First-principles data

GeSi$_{3}$VW [P4mm], substitutional antimony impurity at the germanium site (Sb$_{\mathrm{Ge}}$), sublattice concentration 1/4 by GGA-PBEsol => electronic density of states near the Fermi level (within about 0.4 eV) 0.308 states/eV per atom
AgLa$_{8}$Rh$_{5}$ [I-4], substitutional palladium impurity at the rhodium site (Pd$_{\mathrm{Rh}}$) (site 2 of 2), sublattice concentration 1/10 by r²SCAN => electronic density of states near the Fermi level (within about 0.4 eV) 0.681 states/eV per atom
NiAs-type titanium monosulfide, substitutional selenium impurity at the sulfur site (Se$_{\mathrm{S}}$), 4.17% Se-doped by r²SCAN => electronic density of states near the Fermi level (within about 0.4 eV) 0.615 states/eV per atom
Zr3Pd2Al [P4/mmm], Ta substituting for Zr (next to 4 Al, 4 Pd and 4 Zr), 1 in 12 by r²SCAN => electronic density of states near the Fermi level (within about 0.4 eV) 0.847 states/eV per atom
CSi$_{6}$ [R3m], substitutional aluminum impurity at the carbon site (Al$_{\mathrm{C}}$) (site 1 of 2), sublattice concentration 1/8 by r²SCAN => electronic density of states near the Fermi level (within about 0.4 eV) 0.120 states/eV per atom
WAl4 [Cm], Ta substituting for W (10-fold site), 1 in 6 by HSE => electronic density of states near the Fermi level (within about 0.4 eV) 0.225 states/eV per atom
BaMgPt2In [I-4m2], Cd substituting for In, 1 in 5 by DFT-LDA => electronic density of states near the Fermi level (within about 0.4 eV) 0.456 states/eV per atom
NiPdRh$_{4}$Zn$_{6}$ [I4/mmm] by optB88-vdW => electronic density of states near the Fermi level (within about 0.4 eV) 0.582 states/eV per atom